Simulation summary

Task: estimate the transition-state theory on HSE06-D3(BJ)//r2SCAN+rVV10 result for (2,4-dimethylpentadienyl)(ethylcyclopentadienyl)ruthenium adsorbed on a full inhibitor layer of butylphosphonic acid (bound by BuPO3H2 + OH* → PC4H10O3* + H2O; 0.7 per nm²) on amorphous SiO2 with a methylated surface, used as a model of SiOCH, having 2.8 Si-CH3 and 1.4 OH per square nanometer (1.45 nm² supercell) (remark: not checked against measurements; one patch of a glass that a learned potential made; the slab may have a lower form; with estimated vibrations).
Answer: E_a(molecular desorption, 250 °C) in the Arrhenius rate law 0.85 eV, log10 of the molecular desorption rate constant in s⁻¹ at 150 °C 8.7, log10 of the molecular desorption rate constant in s⁻¹ at 250 °C 10.7 and log10 of the molecular desorption rate constant in s⁻¹ at 350 °C 12.0